Calculated properties

## Sn<sub>2</sub>PbSi<sub>5</sub> (#111)
TPSS results
V/N: 26 A^3/atom